Calculated properties

Crystal, Space group, Case, Theory, Remark, Result
WSi2, "I4/mmm, No. 139", "Y diffusion by exchange with a vacancy, on W's site, paired with a vacancy of W", DFT-r2SCAN, not checked against measurements; an upper bound; activation energies built on it missed their lab check, "barrier to migration parallel to the (001) plane 6.14 eV; upper bound on the 3D migration barrier 9.42 eV; maximum saddle-point energy of the dopant-moving jumps, with the lowest dopant–vacancy pair as zero 5.82 eV"
CuAl2, "I4/mcm, No. 140", "Os diffusion by exchange with a vacancy, on Al's site, paired with a vacancy of Al", optB86b-vdW on r2SCAN geometries, not checked against measurements; activation energies built on it missed their lab check, "migration energy for three-dimensional diffusion 1.01 eV; maximum saddle-point energy of the dopant-moving jumps, with the lowest dopant–vacancy pair as zero 1.01 eV"
Ta2AlC, P63/mmc, Ti migration by the interstitial mechanism, PBEsol on r2SCAN geometries, "not checked against measurements; a lower, disordered structure isn't counted; a lower resting form isn't counted", "barrier to migration parallel to the (001) plane 0.94 eV; solution energy at the highest saddle point, relative to bulk Ti 3.41 eV"
MoP, "P-6m2, No. 187", "Ge diffusion by exchange with a vacancy, on Mo's site, paired with a vacancy of Mo", RPBE on r2SCAN geometries, not checked against measurements; a structure wasn't relaxed in its final electronic state; an upper bound; activation energies built on it missed their lab check, "barrier to migration parallel to the (001) plane 3.66 eV; upper bound on the 3D migration barrier 4.59 eV; maximum saddle-point energy of the dopant-moving jumps, with the lowest dopant–vacancy pair as zero 3.68 eV"
RuAl, "Pm-3m, No. 221", "Os diffusion by exchange with a vacancy, on Al's site, paired with a vacancy of Al", RPBE on r2SCAN geometries, not checked against measurements; an upper bound; a lower path may be missing; activation energies built on it missed their lab check, "migration energy for three-dimensional diffusion 4.09 eV; maximum saddle-point energy of the dopant-moving jumps, with the lowest dopant–vacancy pair as zero 2.28 eV"
ScAl, "Pm-3m, No. 221", "Co diffusion by exchange with a vacancy, on Al's site, paired with a vacancy of Al", PBEsol on r2SCAN geometries, "not checked against measurements; the whole cell distorts, so it may depend on the cell's size; an upper bound; activation energies built on it missed their lab check", "migration energy for three-dimensional diffusion 2.54 eV; maximum saddle-point energy of the dopant-moving jumps, with the lowest dopant–vacancy pair as zero 2.17 eV"
diffusion of the pair of substitutional B and a vacancy on Si sites in bulk NiSi2, -, -, DFT-r2SCAN, this method missed its lab check, migration barrier E_m 1.54 eV
OsAl, Pm-3m, "Cu migration by the vacancy mechanism, on Os's site, paired with a vacancy of Os", RPBE on r2SCAN geometries, not checked against measurements; an upper bound; activation energies built on it missed their lab check, "migration energy for three-dimensional diffusion 2.88 eV; maximum saddle-point energy of the dopant-moving jumps, with the lowest dopant–vacancy pair as zero 1.85 eV"
TiSi2, "Cmcm, No. 63", "Cd diffusion by exchange with a vacancy, on Si's site, paired with a vacancy of Si, axes a < c < b", RPBE on r2SCAN geometries, not checked against measurements; activation energies built on it missed their lab check, "E_m along [100] 0.65 eV; upper-bound migration barrier for diffusion in the (010) plane 0.68 eV; upper bound on the 3D migration barrier 2.04 eV; maximum saddle-point energy of the dopant-moving jumps, with the lowest dopant–vacancy pair as zero 0.28 eV"
Ta2N, "P-31m, No. 162", "K diffusion by exchange with a vacancy, on Ta's site, paired with a vacancy of Ta", PBEsol on r2SCAN geometries, not checked against measurements; activation energies built on it missed their lab check, "barrier to migration parallel to the (001) plane 5.07 eV; upper bound on the 3D migration barrier 5.34 eV; maximum saddle-point energy of the dopant-moving jumps, with the lowest dopant–vacancy pair as zero 4.48 eV"
Ta, "P42/mnm, No. 136", interstitial Mn (Mn(i)) diffusion, RPBE on r2SCAN geometries, not checked against measurements; activation energies built on it missed their lab check, E_m along [001] 1.28 eV; migration energy for three-dimensional diffusion 1.32 eV
rutile GeO2, P42/mnm, "Co migration by the interstitial mechanism, path: the lowest for long-range travel along one line, charge +3", DFT-HSE06, a change of spin could lower the barrier; not checked against measurements, diffusion barrier 2.88 eV
TaB2, "P6/mmm, No. 191", "Pd diffusion by exchange with a vacancy, on Ta's site, paired with a vacancy of Ta", RPBE on r2SCAN geometries, not checked against measurements; activation energies built on it missed their lab check, "barrier to migration parallel to the (001) plane 4.86 eV; upper bound on the 3D migration barrier 7.32 eV; maximum saddle-point energy of the dopant-moving jumps, with the lowest dopant–vacancy pair as zero 0.51 eV"
VN, P-6m2, "Mo migration by the vacancy mechanism, on V's site, paired with a vacancy of V", optB86b-vdW on r2SCAN geometries, not checked against measurements; activation energies built on it missed their lab check, "E_m along [001] 3.06 eV; upper bound on the 3D migration barrier 3.76 eV; maximum saddle-point energy of the dopant-moving jumps, with the lowest dopant–vacancy pair as zero 3.06 eV"
AuAl2, Fm-3m, "In migration by the vacancy mechanism, on Al's site, paired with a vacancy of Al", DFT-r2SCAN, not checked against measurements; activation energies built on it missed their lab check, "migration energy for three-dimensional diffusion 1.10 eV; maximum saddle-point energy of the dopant-moving jumps, with the lowest dopant–vacancy pair as zero 0.84 eV"
NiAl, "Pm-3m, No. 221", "Sc diffusion by exchange with a vacancy, on Al's site, paired with a vacancy of Al", RPBE on r2SCAN geometries, not checked against measurements; an upper bound; activation energies built on it missed their lab check, "migration energy for three-dimensional diffusion 1.86 eV; maximum saddle-point energy of the dopant-moving jumps, with the lowest dopant–vacancy pair as zero 1.04 eV"
Mo2C, "Pbcn, No. 60", "Nb diffusion by exchange with a vacancy, on Mo's site, paired with a vacancy of Mo, axes a < c < b", PBEsol on r2SCAN geometries, not checked against measurements; activation energies built on it missed their lab check, "E_m along [100] 2.73 eV; upper bound on the 3D migration barrier 2.76 eV; maximum saddle-point energy of the dopant-moving jumps, with the lowest dopant–vacancy pair as zero 2.34 eV"
Ti2CN, "I41/amd, No. 141", "diffusion of the Ge(Ti)-V(Ti) complex, an ordered alloy", DFT-r2SCAN, not checked against measurements; activation energies built on it missed their lab check, "migration energy for three-dimensional diffusion 3.93 eV; maximum saddle-point energy of the dopant-moving jumps, with the lowest dopant–vacancy pair as zero 1.74 eV"
IrO2, "P42/mnm, No. 136", interstitial Mo (Mo(i)) diffusion, RPBE on r2SCAN geometries, not checked against measurements, "E_m along [001] 0.35 eV; migration energy for three-dimensional diffusion 1.04 eV; solution energy at the highest saddle point, relative to bulk Mo 2.85 eV"
TaN, P-62m, Os migration by the interstitial mechanism, PBEsol on r2SCAN geometries, not checked against measurements, E_m along [001] 2.41 eV; upper bound on the 3D migration barrier 3.43 eV
diffusion of the N vacancy along the Σ13 (320)[001] symmetric tilt grain boundary in rock-salt TiN, -, -, DFT-PBEsol, not checked against measurements, "E_m along [001] 1.99 eV; E_m along [2-30] 3.28 eV; lowest-direction migration energy relative to bulk -1.72 eV; migration barrier in the easiest direction minus the bulk's, plus the segregation energy -2.12 eV"
ZrN, Fm-3m, "La migration by the vacancy mechanism, on Zr's site, paired with a vacancy of Zr", RPBE on r2SCAN geometries, not checked against measurements; activation energies built on it missed their lab check, "migration energy for three-dimensional diffusion 3.90 eV; maximum saddle-point energy of the dopant-moving jumps, with the lowest dopant–vacancy pair as zero 3.05 eV"
NbB2, "P6/mmm, No. 191", interstitial Ir (Ir(i)) diffusion, optB86b-vdW on r2SCAN geometries, not checked against measurements, "barrier to migration parallel to the (001) plane 4.16 eV; upper bound on the 3D migration barrier 4.44 eV; solution energy at the highest saddle point, relative to bulk Ir 10.55 eV; energy of the true interstitial relative to the lowest-energy configuration, in which it occupies a host site 4.05 eV; migration barrier for purely interstitial diffusion, without occupying a host lattice site 0.18 eV"
IrSi, "Pnma, No. 62", "Y diffusion by exchange with a vacancy, on Ir's site, paired with a vacancy of Ir, axes b < a < c", optB86b-vdW on r2SCAN geometries, "not checked against measurements; the whole cell distorts, so it may depend on the cell's size; an upper bound; activation energies built on it missed their lab check", E_m along [010] 2.38 eV; upper-bound migration barrier for diffusion in the (001) plane 3.13 eV; upper bound on the 3D migration barrier 3.16 eV
MoSi2, "I4/mmm, No. 139", "vanadium diffusion by exchange with a vacancy, on Mo's site, paired with a vacancy of Mo", DFT-r2SCAN, not checked against measurements; an upper bound; activation energies built on it missed their lab check, "barrier to migration parallel to the (001) plane 6.32 eV; upper bound on the 3D migration barrier 8.41 eV; maximum saddle-point energy of the dopant-moving jumps, with the lowest dopant–vacancy pair as zero 5.62 eV"
Ni2Si, Pnma, "V migration by the interstitial mechanism, axes b < a < c", RPBE on r2SCAN geometries, not checked against measurements, "E_m along [010] 1.09 eV; migration energy for three-dimensional diffusion 1.43 eV; solution energy at the highest saddle point, relative to bulk V 4.16 eV"
diffusion of the Mo self-interstitial along the coincidence interface of tetragonal MoSi2(110) with N-terminated wurtzite AlN(000-1), -, "matched at 4:9 surface cells, rotated by 0.1°, AlN strained by -2.8% and -3.1%", DFT-r2SCAN, "this method missed its lab check; an idealized interface; the defect's lowest form includes an antisite, and might come apart", "E_m along [-111] 2.32 eV; migration energy in the plane, orthogonal to [-111] 2.32 eV; lowest-direction migration energy relative to bulk 0.94 eV; migration barrier in the easiest direction minus the bulk's, plus the segregation energy -6.20 eV"
Ti2N, P42/mnm, "Bi migration by the vacancy mechanism, on Ti's site, paired with a vacancy of Ti", PBEsol on r2SCAN geometries, not checked against measurements; activation energies built on it missed their lab check, "E_m along [001] 3.04 eV; upper bound on the 3D migration barrier 3.56 eV; maximum saddle-point energy of the dopant-moving jumps, with the lowest dopant–vacancy pair as zero 3.04 eV"
diffusion of the pair of substitutional As and a vacancy on Si sites along the coherent interface of C54 TiSi2(001) with O-terminated α-quartz SiO2(0001), -, "matched at 1:1 surface cells, rotated by 0.1°, SiO2 strained by -2.9% and -3.4%, with a the shortest axis and c the longest", DFT-PBEsol, the same calculation in r2SCAN missed its lab check; an idealized interface, "E_m along [110] 1.68 eV; migration energy in the plane, orthogonal to [110] 1.68 eV; lowest-direction migration energy relative to bulk 0.91 eV; migration barrier in the easiest direction minus the bulk's, plus the segregation energy -1.66 eV"
WN, "Pm-3m, No. 221", interstitial Re (Re(i)) diffusion, RPBE on r2SCAN geometries, not checked against measurements, "migration energy for three-dimensional diffusion 4.99 eV; solution energy at the highest saddle point, relative to bulk Re 6.64 eV; energy of the true interstitial relative to the lowest-energy configuration, in which it occupies a host site 0.19 eV; migration barrier for purely interstitial diffusion, without occupying a host lattice site 8.89 eV"
MoC, "P-6m2, No. 187", "Os diffusion by exchange with a vacancy, on Mo's site, paired with a vacancy of Mo", optB86b-vdW on r2SCAN geometries, not checked against measurements; activation energies built on it missed their lab check, "E_m along [001] 3.45 eV; upper bound on the 3D migration barrier 4.20 eV; maximum saddle-point energy of the dopant-moving jumps, with the lowest dopant–vacancy pair as zero 2.74 eV"